Calculated properties

| Formula | Space group | Case | Theory | Largest local magnetic moment (spin contribution) [Bohr magnetons] |
|---|---|---|---|---|
| HfWTi2O8 | #44 | [010] axis strained uniaxially by -2.4% | WC | 0.953 |